formula	symmetry	method	formation energy [eV/atom]
Nb₂Hf₂CN₃	Pmmm, orthorhombic	DFT-r2SCAN	-1.5